| Compound | Symmetry | Case | Theory | Remark | Result |
|---|---|---|---|---|---|
| amorphous Ga-Zn mixed oxide with a molar Ga-to-Zn ratio of 5:1 | - | O atom (bonded to 3 Ga at 1.87 to 1.91 Å), pristine structure from quench run 7 | r2SCAN | such values missed their lab check; a learned potential made the glass | quadrupole coupling C_Q of ¹⁷O 5.91 MHz; field-gradient asymmetry η 0.34 |
| silicon (Si) | Fd-3m, #227 | Mn interstitial at the interstitial-type Frank partial dislocation, Burgers vector 1/3⟨111⟩, line along ⟨110⟩, fault plane (111), core structure: 5/7 ring, with every atom fourfold, one defect per 15.4 Å of line | dielectric-dependent r2SCAN hybrid on r2SCAN geometries | the same calculation in r2SCAN missed its lab check | binding energy to the dislocation (positive if they attract, charge +1) 0.74 eV |